Calculations on BaSr₂V₃O₉ (P-3m1, #164) with PBEsol (remark: doubtful: the cell and its end members may not have kept one structure) yield an energy of mixing from BaVO3 and SrVO3 in the Pm-3m structure of 5.947 meV/atom.